First-principles data

According to PBEsol on HSE06 geometries, Ti on Hf's site next to interstitial H in HfO2 (Pca21) (charge 0, spin 1/2, about C1 symmetry, nucleus: Ti with 7 O at 2.08 to 2.34 Å and 1 H at 2.30 Å, part of the defect and with the most spin) (remark: not checked against measurements; the electron may be partly the host's own) has an e²qQ/h of ⁴⁷Ti of 50.2 MHz.
According to r2SCAN on HSE06 geometries, Zn on Ti's site in rutile TiO2 (P42/mnm) (charge -1, spin 1/2, about Cs symmetry, nucleus: Ti with 6 O at 1.83 to 2.09 Å, 2.09 Å from the atom with the most spin) (remark: this charge is never the stable one) has an e²qQ/h of ⁴⁷Ti of -18.9 MHz and a spin density integrated over the atom's Voronoi cell of -0.021 electrons.
At the DFT-HSE06 level, B on Mg's site next to Ti on Mg's site in MgO (Fm-3m) (charge 0, spin 3/2, about C1 symmetry, nucleus: Ti with 6 O at 2.08 to 2.26 Å, part of the defect and with the most spin) (remark: not checked against measurements; a state with opposed spins is lower; the ground state is unsure) shows an e²qQ/h of ⁴⁷Ti of -24.6 MHz and an asymmetry parameter η of 0.24.
According to DFT-HSE06, the Ti_Si-Si_N associate in beta-Si₃N₄ (charge +3, spin 1, on the N site with 3 Si at a mean 1.74 Å, about Cs symmetry, nucleus: Ti with 6 N at 2.47 to 2.61 Å and 3 Si at 2.71 to 2.80 Å, part of the defect and with the most spin) (remark: not checked against measurements) has an e²qQ/h of ⁴⁷Ti of 20.7 MHz and an asymmetry parameter η of 0.64.
According to DFT-HSE06, the Ti_Ga-Be_Ga associate in monoclinic Ga₂O₃ (charge +1, spin 1/2, on the Ga site with 4 O at a mean 1.84 Å and the Ga site with 6 O at a mean 2.00 Å, about Cs symmetry, nucleus: Ti with 6 O at 1.87 to 2.10 Å, part of the defect, 3.51 Å from the atom with the most spin) (remark: not checked against measurements) has an e²qQ/h of ⁴⁷Ti of 21.0 MHz and an asymmetry parameter η of 0.35.
At the r2SCAN on HSE06 geometries level, Ti_La in A-type La₂O₃ (charge 0, spin 1/2, about Cs symmetry, nucleus: Ti with 4 O at 1.91 to 2.03 Å, part of the defect and with the most spin) (remark: not checked against measurements) shows an e²qQ/h of ⁴⁷Ti of -32.7 MHz.
According to DFT-HSE06, Mn_Ti in antiferrodistortive SrTiO₃ (charge -1, spin 2, about C1 symmetry, nucleus: Ti with 6 O at 1.83 to 2.04 Å, 3.91 Å from the atom with the most spin) (remark: not checked against measurements; some of the distortion may be the host's own) has an e²qQ/h of ⁴⁷Ti of -27.2 MHz and an asymmetry parameter η of 0.06.
At the DD-PBE0 on HSE06 geometries level, the Ti_Hf-Si_Hf associate in hafnon (HfSiO₄) (charge -1, spin 1/2, about Cs symmetry, nucleus: Ti with 7 O at 1.97 to 2.21 Å, part of the defect and with the most spin) (remark: not checked against measurements) shows an e²qQ/h of ⁴⁷Ti of 45.7 MHz.
According to DD-PBE0 on HSE06 geometries, the Hᵢ-Ti_Al associate in wurtzite AlN (P6₃mc, No. 186) (charge +1, spin 1/2, about Cs symmetry, nucleus: Ti with 4 N at 1.94 to 2.14 Å, part of the defect and with the most spin) (remark: not checked against measurements; this charge is never the stable one) has an e²qQ/h of ⁴⁷Ti of -32.2 MHz.